1. Co₂PdTe₂ [I4/mmm], double counting: fixed, bands: r2scan, kelvin: 600: r2SCAN+DMFT at 600 K with a fixed double counting, paramagnetic paramagnet's gap by DMFT 0.0 eV, paramagnet's largest lasting local moment along one axis by DMFT 0.74 μB, largest instantaneous local moment along one axis by DMFT 1.55 μB
2. Ni₃Mo₈N₁₂ [P312]: r2SCAN+DMFT at 600 K with a fixed double counting, paramagnetic paramagnet's gap by DMFT 0.0 eV, largest instantaneous local moment along one axis by DMFT 2.04 μB, paramagnet's largest lasting local moment along one axis by DMFT 1.39 μB
3. Co15Ni2Pd [P-62m], double counting: fixed, bands: r2scan, kelvin: 600: r2SCAN+DMFT at 600 K with a fixed double counting, paramagnetic paramagnet's gap by DMFT 0.0 eV, paramagnet's largest lasting local moment along one axis by DMFT 0.70 μB, largest instantaneous local moment along one axis by DMFT 1.59 μB
4. Ni₂N (dinickel nitride) [P4/mmm], double counting: fixed, bands: pbesol, kelvin: 600: PBEsol+DMFT at 600 K with a fixed double counting, paramagnetic paramagnet's gap by DMFT 0.0 eV, mass enhancement by DMFT 1.46, electronic heat capacity coefficient γ by DMFT, per formula unit 8.0 mJ/(mol K²), paramagnet's largest lasting local moment along one axis by DMFT 0.16 μB, largest instantaneous local moment along one axis by DMFT 1.10 μB
5. FeRu [P6₃/mmc], double counting: fixed, bands: r2scan, kelvin: 600: r2SCAN+DMFT at 600 K with a fixed double counting, paramagnetic paramagnet's gap by DMFT 0.0 eV, paramagnet's largest lasting local moment along one axis by DMFT 0.90 μB, largest instantaneous local moment along one axis by DMFT 2.13 μB
6. NiIr₃Sb₁₂ [R3̄], double counting: fixed, bands: r2scan, kelvin: 600: r2SCAN+DMFT at 600 K with a fixed double counting, paramagnetic paramagnet's gap by DMFT 0.0 eV, mass enhancement by DMFT 1.08, paramagnet's largest lasting local moment along one axis by DMFT 0.10 μB, largest instantaneous local moment along one axis by DMFT 0.99 μB
7. NbFe₁₂Co₃Be₃₂ [I4̄m2], double counting: fixed, bands: pbesol, kelvin: 600: PBEsol+DMFT at 600 K with a fixed double counting, paramagnetic paramagnet's gap by DMFT 0.0 eV, mass enhancement by DMFT 2.15, electronic heat capacity coefficient γ by DMFT, per formula unit 253.7 mJ/(mol K²), paramagnet's largest lasting local moment along one axis by DMFT 0.99 μB, largest instantaneous local moment along one axis by DMFT 1.92 μB
8. V₂GeAs [P2₁/m], double counting: fixed, bands: pbesol, kelvin: 600: PBEsol+DMFT at 600 K with a fixed double counting, paramagnetic paramagnet's gap by DMFT 0.0 eV, mass enhancement by DMFT 1.86, electronic heat capacity coefficient γ by DMFT, per formula unit 19.7 mJ/(mol K²), paramagnet's largest lasting local moment along one axis by DMFT 0.92 μB, largest instantaneous local moment along one axis by DMFT 2.12 μB
9. Y5Ni2 [C2/c]: PBEsol+DMFT at 600 K with a fixed double counting, paramagnetic paramagnet's gap by DMFT 0.0 eV, mass enhancement by DMFT 1.00, electronic heat capacity coefficient γ by DMFT, per formula unit 21.2 mJ/(mol K²), largest instantaneous local moment along one axis by DMFT 1.01 μB, paramagnet's largest lasting local moment along one axis by DMFT 0.00 μB
10. V₇Mn₈Si [R3m]: PBEsol+DMFT at 600 K with a fixed double counting, paramagnetic paramagnet's gap by DMFT 0.0 eV, largest instantaneous local moment along one axis by DMFT 3.38 μB, paramagnet's largest lasting local moment along one axis by DMFT 3.07 μB
11. V4BS8 [F-43m], double counting: fixed, bands: pbesol, kelvin: 600: PBEsol+DMFT at 600 K with a fixed double counting, paramagnetic paramagnet's gap by DMFT 0.0 eV, mass enhancement by DMFT 1.90, electronic heat capacity coefficient γ by DMFT, per formula unit 37.6 mJ/(mol K²), paramagnet's largest lasting local moment along one axis by DMFT 0.73 μB, largest instantaneous local moment along one axis by DMFT 1.94 μB
12. Ti3CrSn8 [C2], double counting: fixed, bands: r2scan, kelvin: 600: r2SCAN+DMFT at 600 K with a fixed double counting, paramagnetic paramagnet's gap by DMFT 0.0 eV, lasting local moment by DMFT 1.40 μB, instantaneous local moment by DMFT 2.44 μB
13. Co₃Cu₂H₃ [I4/mmm], double counting: fixed, bands: r2scan, kelvin: 600: r2SCAN+DMFT at 600 K with a fixed double counting, paramagnetic paramagnet's gap by DMFT 0.0 eV
14. Mn₂VGa [Fm3̄m], double counting: fixed, kelvin: 600: PBEsol+DMFT at 600 K with a fixed double counting, paramagnetic paramagnet's gap by DMFT 0.0 eV, mass enhancement by DMFT 3.30, electronic heat capacity coefficient γ by DMFT, per formula unit 45.0 mJ/(mol K²), paramagnet's largest lasting local moment along one axis by DMFT 1.70 μB, largest instantaneous local moment along one axis by DMFT 2.61 μB
15. LaFeGeH [P4/nmm], double counting: fixed, bands: pbesol, kelvin: 600: PBEsol+DMFT at 600 K with a fixed double counting, paramagnetic paramagnet's gap by DMFT 0.0 eV, mass enhancement by DMFT 1.97, electronic heat capacity coefficient γ by DMFT, per formula unit 12.8 mJ/(mol K²), paramagnet's largest lasting local moment along one axis by DMFT 0.89 μB, largest instantaneous local moment along one axis by DMFT 1.96 μB
16. YV₄S₈ [P6₃/mmc], double counting: fixed, bands: pbesol, kelvin: 600: PBEsol+DMFT at 600 K with a fixed double counting, paramagnetic paramagnet's gap by DMFT 0.0 eV, mass enhancement by DMFT 1.41, electronic heat capacity coefficient γ by DMFT, per formula unit 27.3 mJ/(mol K²), paramagnet's largest lasting local moment along one axis by DMFT 0.34 μB, largest instantaneous local moment along one axis by DMFT 1.85 μB